{"formula": "NiZnSn2", "sg": "P-3m1", "case": "(10-10) surface, 7.3 Å film", "xc": "DFT (LDA)", "workfunction [eV]": 4.46}
{"formula": "YSc3AlGaN6", "sg": "C2", "xc": "DFT-r2SCAN", "heat of formation [eV per atom]": -1.56}
{"formula": "rhombohedral Cd2SSe", "sg": "#160", "case": "(11-20) face, film thickness 8.4 Å", "xc": "DFT-PBEsol", "VBM depth below vacuum [eV]": 5.84}
{"formula": "tetragonal CdHg4Te5", "sg": "#119", "xc": "Stillinger-Weber (force field)", "modulus of rigidity (Hill average) [GPa]": 15.44, "aggregate Young's modulus Y (VRH) [GPa]": 41.31, "single-crystal elastic constant C11 [GPa]": 65.03, "single-crystal elastic constant C12 [GPa]": 27.51, "single-crystal elastic constant C13 [GPa]": 34.60, "single-crystal elastic constant C33 [GPa]": 57.84, "experiment": "Hg0.8Cd0.2Te (alloy, F-43m): Young's modulus 48.1 GPa (single crystal, (111) face, Bridgman-grown)"}
{"formula": "cubic La4Ag8MgIn3", "sg": "#221", "xc": "DFT-r2SCAN", "volume per atom [Å^3/atom]": 23.4}
{"formula": "Ga4Se3S", "case": "neutral selenium-on-gallium antisite defect (Se(Ga)) (site 4 of 4) in a sheet, calculated in a cell of 32 atoms", "xc": "PBE+D3", "M_tot per cell [μB]": 1, "largest on-site spin moment [μB]": 0.197}
{"formula": "triclinic Pd2Pt2Al3Ge", "sg": "#1", "xc": "DFT-PBEsol", "heat of formation [eV per atom]": -0.85}
{"formula": "trigonal MgZn3O4", "sg": "#156", "case": "(11-20) face, film thickness 6.6 Å", "xc": "PET-MAD-S 1.6 (machine-learned potential)", "surface formation energy [J/m^2]": 1.25}